First-principles data

Formula & Case & Functional & Remark & Reaction energy (electronic) [eV] & ΔG at 200 °C with each gas at 1 bar [eV] & ΔG at 300 °C with each gas at 1 bar [eV] & ΔG at 400 °C with each gas at 1 bar [eV] \\
\hline
reaction Ni(acac)2(g) + 1/3 Si3H8(g) → NiSi(s) + 2 Hacac(g) + 1/3 H2(g) & Hacac: acetylacetone (enol), acac: acetylacetonate & RPBE//rev-vdW-DF2 & this method missed its lab check, putting depositions too far uphill & -1.63 & -2.27 & -2.41 & -2.55 \\
reaction Rh(acac)3(g) + SiHCl3(g) + 5/2 H2(g) → RhSi(s) + 3 CH3CCH(g) + 3 CH2CO(g) + 3 HCl(g) + 3 H2O(g) & acac: acetylacetonate & rev-vdW-DF2 & this method missed its lab check, putting depositions too far uphill & 9.99 & 3.24 & 1.94 & 0.65 \\
reaction 21/2 ZrSi2(s) + ZrCp2Cl2(g) → 11 ZrSi(s) + 10 SiC(s) + 1/2 ZrCl4(g) + 5 H2(g) & - & r²SCAN+rVV10//rev-vdW-DF2 & this method missed its lab check, putting depositions too far uphill & -5.85 & -8.72 & -9.09 & -9.45 \\
the reaction Cu(P(CH3)3)(acac)(g) + [AlCl3]2(g) + 2 H2(g) → CuAl(s) + Al(acac)Cl2(g) + P(CH3)3(g) + 4 HCl(g) & acac: acetylacetonate & rev-vdW-DF2 & this method missed its lab check, putting depositions too far uphill & 2.26 & 0.90 & 0.63 & 0.36 \\
reaction Hf(CH3)2Cp2(g) + 2 SiH2Cl2(g) → HfSi(s) + 2 CpH(g) + SiHCl3(g) + 1/2 C2H4(g) + CH4(g) + HCl(g) & - & optB88-vdW//rev-vdW-DF2 & this method missed its lab check, putting depositions too far uphill & 1.49 & -0.04 & -0.37 & -0.68 \\
reaction Cu(hfac)(vtms)(g) + 4 O2(g) + 5/3 NH3(g) → Cu(s) + vtms(g) + 5 CO2(g) + 5/6 N2(g) + 6 HF(g) & hfac: hexafluoroacetylacetonate, vtms: vinyltrimethylsilane, SiC5H12 & rev-vdW-DF2 & this method missed its lab check, putting depositions too far uphill & -17.86 & -22.39 & -23.27 & -24.16 \\
the reaction Co(EtCp)2(g) + 28 N2O(g) → Co(s) + 14 CO2(g) + 9 H2(g) + 28 N2(g) & - & rev-vdW-DF2 & this method missed its lab check, putting depositions too far uphill & -62.42 & -79.85 & -82.89 & -86.00 \\
reaction Ir(C2H4)2Cp(g) + 9/8 NH3(g) → Ir(s) + 7/8 CpH(g) + 7/4 C2H4(g) + 9/8 HCN(g) + 3/2 H2(g) & - & rev-vdW-DF2 & this method missed its lab check, putting depositions too far uphill & 2.19 & -0.50 & -0.96 & -1.42 \\